Simulation summary

Crystal	Symmetry	System	Method	Remark	Result
Al(CH2CHCH2)Cl* → AlCl* + CH2CHCH2* on Al-terminated Ni2Al3(10-11)	-	-	rev-vdW-DF2	-	Al-C separation at the saddle point for the dissociating bond 2.76 angstrom; magnitude of the imaginary frequency at the transition state in the rigid-slab approximation 65 cm-1; ZPE correction to E_a,fwd 0.01 eV
amorphous-phase In2O3	-	In atom (bonded to 6 O; to 5 O without the defect; 2.61 Å from the defect) at an O vacancy holding two H (charge +2; as one H on metal and a hydroxyl; the missing O was bonded to 4 In; nearest metals In at 2.1 Å, In at 2.1 Å, In at 2.4 Å, In at 2.6 Å and In at 3.5 Å)	DFT-r2SCAN	not checked against measurements; a learned potential made the glass; without the cell's charged background, about 0.2 eV higher per unit of positive charge; with the core hole its sign may differ	In 1s binding energy shift without final-state effects, relative to the In average in the defect-free film 0.66 eV; In 1s binding energy shift in the initial-state approximation, relative to the same atom without the defect 0.40 eV
CCH2CHCCCHCHC* → CCHCHCCCHCHC* + H* on Ir(100)	-	-	optB88-vdW//rev-vdW-DF2	not checked against measurements	energy change of the surface reaction, each species adsorbed on its own -0.10 eV
beta-N4Si3	P6_3/m	Si_N-Hf_Si associate, charge -2, spin 1/2, on the N site with 3 Si at a mean 1.74 Å, about C1 symmetry, nucleus: Si with 1 N at 2.21 Å and 2 Si at 2.39 to 2.46 Å, part of the defect and with the most spin	DFT-HSE06	the isotropic part lacks core polarization	isotropic hyperfine constant a(²⁹Si) 2.51 MHz; b(²⁹Si) (A∥ = a + 2b) -51.5 MHz
gaseous LuCl3	-	name: lutetium trichloride	binary-encounter-Bethe (BEB) theory on G0W0 levels//ωB97X-D3(BJ)	not checked against measurements	total ionization cross section at an incident electron energy of 100 eV 13.7 Å²; total ionization cross section at an incident electron energy of 200 eV 11.0 Å²; total ionization cross section at an incident electron energy of 500 eV 6.83 Å²; total ionization cross section at an incident electron energy of 1000 eV 4.38 Å²
Ge(001)-(2×1), bare except at the reaction site	-	reaction F* + H* → HF(g) (recombinative desorption) at the two atoms of one dimer (Ge-F and Ge-H), 2.56 nm² cell	transition-state theory on RPBE//r²SCAN+rVV10	r2SCAN+rVV10 missed its lab check on barriers	log10 of the rate constant in s⁻¹ at 300 °C 0.1; log10 of the rate constant in s⁻¹ at 400 °C 2.1; log10 of the rate constant in s⁻¹ at 500 °C 3.5
interstitial H near the interface of Si3N4 on GaN(1-100)	-	0.8 Å into the amorphous Si3N4 from interface 2, bonded to 1 N at charge +1, bonded to 1 Ga + 1 Si at charge -1	TASK	one site in one model; one charge is only metastable; the same calculation in HSE06 missed its lab check	Fermi level position above the GaN VBM where the stable charge state changes between +1 and 0 4.85 eV; Fermi level position above the GaN VBM where the stable charge state changes between 0 and -1 1.04 eV
hydroxylated α-Al2O3 substrate, (0001) face, bridging OH site density 15.3 nm⁻²	-	reaction Fe(CO)5 → Fe(CO)4* + CO (neutral ligand's displacement), 1.37 nm² cell	r²SCAN+rVV10	-	Bader atomic charge Q(O) of the reacting atom in the transition-state structure -1.46 e; Bader atomic charge Q(Fe) of the reacting atom in the transition-state structure 0.86 e; Bader atomic charge Q(C) of the reacting atom in the transition-state structure 1.15 e